First-principles data

compound	space group	theory	B0 [GPa]
Sn2ZnNi	P-3m1	PET-OMat-S (machine-learned potential)	75
CsCl-type LaZn	Pm-3m	DFT (PBE)	47